DFT results

We ran r2SCAN+rVV10//rev-vdW-DF2 on O loss from RuO(acac)* to give Ru(acac)* and O* on Ru(10-11) (acac: acetylacetonate) (remark: this method puts whole depositions too far uphill; close to its periodic image, so may depend on the cell's size) and found that its ΔE_rxn (species adsorbed separately) is -0.17 eV.

We ran rev-vdW-DF2//r2SCAN+rVV10 on the reaction O-SiH2I* + H → O-SiH2* + HI (ligand's removal by a hydrogen atom; following O-H* + SiH2I2 → O-SiH2I* + HI; the grafted Si is bonded to one O of the surface) on α-cristobalite SiO2(101) with 4.9 single silanols per nm² (1.63 nm² cell) (remark: not checked against measurements) and found that its final-state energy with the by-product desorbed, referenced to the isolated reactants is 0.21 eV.

When the reaction Ir(Cp)* + O* → Ir* + cyclo[CH(O)CHCHCHCH]* on Ir(111) is calculated with RPBE//rev-vdW-DF2 (remark: this method puts whole depositions too far uphill), the ΔE_rxn (species adsorbed separately) is 1.66 eV.

We ran optB88-vdW//rev-vdW-DF2 on MoOI2(a) → MoI2(a) + O(a) on the Mo(111) facet (remark: this method puts whole depositions too far uphill; a bond is so stretched that an adsorbate may be little more than its pieces) and found that its ΔE_rxn (species adsorbed separately) is 0.11 eV.